## 4H-SiC, S incorporated on the C sublattice neighboring a native C interstitial (S<sub>C</sub>–C<sub>i</sub>)
r2SCAN results
remark: S_C–C_i(+3) is lower with its parts further apart; the host may rearrange around S_C–C_i(+3)
pairing energy for (S<sub>C</sub>-C<sub>i</sub>)[3+] from S<sub>C</sub>[2+] + C<sub>i</sub>[+] (positive if bound): -1.79 eV